First-principles data

r2SCAN meta-GGA gives CeO$_2$ (Fm$\bar{3}$m) (fluorite-type structure, in tension along [100], other stresses relaxed) (remark: run without spin, though a magnetic state lies lower at the highest stress; past the first instability in r2SCAN) a d$_{min}$(O–O) at peak stress (neighbor pairs of the unstrained lattice) of 2.65 Å, a max. O-O interatomic distance at max. stress (zero-strain neighbor list) of 4.01 Å, a d$_{min}$(Ce–O) at peak stress (neighbor pairs of the unstrained lattice) of 2.74 Å and a d$_{max}$(Ce–O) at peak stress over pairs that are neighbors at zero strain of 2.74 Å.